DFT results

- hexagonal barium titanium sulfide in P6₃/mmc: r2SCAN+rVV10 titanium quadrupole asymmetry parameter 0.00, nuclear quadrupole coupling constant (NQCC) of titanium-49 13.61 MHz
- TiO (titanium monoxide) in Pm3̄m: r2SCAN+rVV10 titanium quadrupole asymmetry parameter 0.00, nuclear quadrupole coupling constant (NQCC) of titanium-49 4.06 MHz